formula & symmetry & theory & bulk modulus [GPa] \\
\hline
La3PtAl3Ge2 & P-62m & r2SCAN & 76 \\